DFT results

Within r²SCAN, GeSi₂C₂Sn (space group No. 119) is found to have a bulk modulus B0 of 130 GPa.

Hf₂ScLuGe₈ (space group No. 8) was studied in SevenNet-0 (machine-learned potential), where its bulk modulus B0 equals 81 GPa.